Crystal & Space group & Case & Theory & Theoretical band gap [eV] \\
\hline
LiFeBr$_{2}$I$_{2}$ & No. 5 & +0.75% biaxial strain parallel to (001) & HSEsol & 2.6 \\